a free-standing (101) film of 6 cation layers cut from tetragonal (P42/nmc) Hf0.5Zr0.5O2, indexed on a 3.6 × 3.6 × 5.2 Å cell, Hf and Zr in alternate planes, bare, doped with 1 Be for Hf and 1 O vacancy per 45 Å² cell, dopants in the outermost cation layer by r2SCAN+rVV10 (remark: not checked against measurements; the doped film is only metastable) → ΔE_sol per Be, B4 BeO → m-HfO2 1.056 eV per Be, change in the vacuum level difference across the slab relative to the undoped slab (surface closer to the dopants minus surface farther away) -0.07 eV
slab model of the monoclinic HfO2 (001) surface (P21/c, free-standing, 6 cation layers), p(2×1), clean surfaces, 1 substitutional Be at Hf sites with 1 O vacancy per 53 Å² cell, dopants in the middle of the film by one-shot HSE06 on r2SCAN+rVV10 orbitals and geometries (remark: not checked against measurements; the doped film is only metastable) → ΔE_sol per Be, B4 BeO → m-HfO2 2.599 eV per Be